Calculated properties

cleavage of the Ge–H bond in the germanium cluster model GeH(GeH3)2–H by HF in aqueous solution, 2 extra explicit H2O, [etchant] = 1 M, direct route, no adduct | ωB97M-V/C-PCM//B3LYP-D4 (remark: this method missed its lab check; ωB97M-V's barriers for Ge and SiGe are far above those from measured etch rates) | largest free energy barrier at 25 °C measured from the reactants or any preceding minimum 174.6 kJ mol⁻¹ | common logarithm of the transition-state theory (TST) rate per bond per second in 1 molar etchant at 25 °C -17.8
aqueous In–As oxidation reaction between Br2 and the In(OH)2(H2O)–AsH2 molecular cluster model of InAs, reactants plus 3 explicit H2O, etchant conc. 1 M, multistep oxidative route | LC-ωPBE-D3(BJ)/SMD//B3LYP-D4 (remark: this method missed its lab check; another path, with a much lower barrier, may be taken instead; rough, as its top isn't a saddle; the metal has fewer neighbors than in many solids, so may react far more easily than its film; the metal may hold too few waters; ωB97M-V's barriers on metals are below measured ones) | largest free energy barrier at 25 °C measured from the reactants or any preceding minimum 13.0 kJ mol⁻¹ | common logarithm of the transition-state theory (TST) rate per bond per second in 1 molar etchant at 25 °C 10.5
aqueous SiH2(OH)-Ge(SiH3)3 + F⁻ reaction (Si–Ge cleavage, SiGe cluster model), 3 additional explicit water molecules, 1 M etchant, direct pathway without an adduct, not the lowest path found | PBE0-D3(BJ)/SMD//B3LYP-D4 (remark: this method missed its lab check; ωB97M-V's barriers for Ge and SiGe are far above those from measured etch rates) | largest free energy barrier at 25 °C measured from the reactants or any preceding minimum 79.0 kJ mol⁻¹
the aqueous cleavage of the Si-Si bond of SiH(OH)-SiH2 in the ring SiH(OH)(SiH2)4 (a cluster model of amorphous silicon) by HF, 3 further explicit waters, etchant at 1 mol/L, associative path | ωB97M-V/SMD//B3LYP-D4 (remark: this method missed its lab check) | largest free energy barrier at 25 °C measured from the reactants or any preceding minimum 66.1 kJ mol⁻¹ | common logarithm of the transition-state theory (TST) rate per bond per second in 1 molar etchant at 25 °C 1.2 | base-10 logarithm of the second-order rate constant per bond in L/(mol·s) from the Eyring equation at 25 °C and infinite dilution 1.2